Calculated properties

AuAl (space group P21/m), interstitial Al, cell with β = 92° by DFT (PBEsol) (remark: not checked against measurements) -> effective formation energy (stoichiometric crystal at 300 °C) 1.97 eV
Ca vacancy on Al-terminated I4/mmm Al4Ca(112), non-reconstructed surface, lowest-γ termination by DFT (r2SCAN) (remark: not checked against measurements) -> effective formation energy (against the bulk, stoichiometric crystal at 300 °C) 1.09 eV
Si vacancy on Ni/Si-terminated δ-Ni2Si(001), non-reconstructed surface, lowest-γ termination by DFT (r2SCAN) (remark: not checked against measurements; its lowest form is Si vacancy plus Ni vacancy plus Ni adatom; a lower form of the defect may exist; may not be converged with the cell's size; this ideal face wouldn't be stable in equilibrium) -> effective formation energy (against the bulk, stoichiometric crystal at 300 °C) -0.09 eV
TiSi2 (space group Cmcm), Ti-Si divacancy by DFT (PBEsol) (remark: the same calculation in r2SCAN missed its lab check on diffusion in compounds) -> effective formation energy (stoichiometric crystal at 300 °C) 2.20 eV
ScAl (space group Pm-3m), Al vacancy by RPBE (remark: the same calculation in r2SCAN missed its lab check on diffusion in compounds) -> effective formation energy (stoichiometric crystal at 300 °C) 0.79 eV
surface Al vacancy on Al/Rh-terminated RhAl(110) (CsCl structure), bulk-truncated surface by DFT (r2SCAN) (remark: not checked against measurements) -> effective formation energy (against the bulk, stoichiometric crystal at 300 °C) 1.86 eV
Si vacancy on Si-terminated A15 Mo3Si(210), non-reconstructed surface, lowest-γ termination by RPBE (remark: not checked against measurements; this ideal face wouldn't be stable in equilibrium) -> effective formation energy (against the bulk, stoichiometric crystal at 300 °C) 1.83 eV
surface Al vacancy on Al/Ru-terminated RuAl(211) (CsCl structure), bulk-truncated surface by RPBE (remark: not checked against measurements; its lowest form is Ru vacancy plus Ru on Al's site; uses lower magnetic states in which it wasn't relaxed; this ideal face wouldn't be stable in equilibrium) -> effective formation energy (against the bulk, stoichiometric crystal at 300 °C) 0.34 eV
Cu adatom on the Al/Cu-terminated (001) surface of C2/m CuAl, cut: ideal, termination: lowest energy, cell angle β: 125° by RPBE (remark: not checked against measurements) -> effective formation energy (against the bulk, stoichiometric crystal at 300 °C) 0.83 eV
Al2Lu (space group Fd-3m), interstitial Lu by DFT (r2SCAN) (remark: not checked against measurements; its lowest form is Lu on Al's site plus Al interstitial) -> effective formation energy (stoichiometric crystal at 300 °C) 4.99 eV, binding energy (positive if they attract) (Lu on Al's site and Al interstitial) 0.83 eV
Rh vacancy on Si-terminated B20 RhSi(111), non-reconstructed surface, lowest-γ termination by RPBE (remark: not checked against measurements; this ideal face wouldn't be stable in equilibrium) -> effective formation energy (against the bulk, stoichiometric crystal at 300 °C) 1.54 eV
the Si adatom on Si-terminated C40 NbSi2(10-11), ideal cut by DFT (PBEsol) (remark: not checked against measurements; its lowest form is Si vacancy plus 2 × Si adatom; may depend on the cell's size; may not be converged with the cell's size; uses lower magnetic states in which it wasn't relaxed; another, rearranged cut of this plane is lower; this ideal face wouldn't be stable in equilibrium) -> effective formation energy (against the bulk, stoichiometric crystal at 300 °C) -0.52 eV
the La adatom on Al/La-terminated C15 Al2La(111), top atoms shifted to the lowest form found in the cut's own cell by DFT (PBEsol) (remark: not checked against measurements) -> effective formation energy (against the bulk, stoichiometric crystal at 300 °C) 0.05 eV
single titanium atom adsorbed on the Si/Ti-terminated (0001) face of Ti5Si3 in the Mn5Si3 structure, non-reconstructed surface, lowest-γ termination by RPBE (remark: not checked against measurements; uses lower magnetic states in which it wasn't relaxed) -> effective formation energy (against the bulk, stoichiometric crystal at 300 °C) 0.12 eV
HfAl (space group Cmcm), interstitial Al by RPBE (remark: not checked against measurements) -> effective formation energy (stoichiometric crystal at 300 °C) 3.05 eV
zirconium disilicide (space group No. 63), V(Si) by DFT (r2SCAN) (remark: this method missed its lab check on diffusion in compounds) -> effective formation energy (stoichiometric crystal at 300 °C) 1.10 eV